First-principles data

1. wurtzite GaN with Sc on 16.7% of the cation sites, with the dopants filling whole columns along c, stress-free, Ga40Sc8N48 cell: r²SCAN+rVV10 CN_eff(Ga) 4.0, average bond length of Ga 1.949 Å, CN_eff(Sc) 4.0, average bond length of Sc 2.080 Å, CN_eff(N) 3.9, average bond length of N 1.965 Å
2. tetragonal (P42/nmc) Hf0.5Zr0.5O2 with Ga on 6.25% of the cation sites and compensating vacancies on 1.56% of the O sites, clamped to the polar phase's (001) plane at -1% biaxial strain, in its own lowest orientation, one quasi-random Hf15Zr15Ga2O63 cell: r²SCAN+rVV10 CN_eff(Ga) 4.0, average bond length of Ga 1.886 Å, CN_eff(Hf) 6.4, average bond length of Hf 2.122 Å, CN_eff(Zr) 6.6, average bond length of Zr 2.143 Å